Calculated properties

* Cu3GeTe in Pmmm, No. 47: SCAN density of electronic states g(E) within roughly 0.2 eV on either side of the Fermi level 0.547 states/eV per atom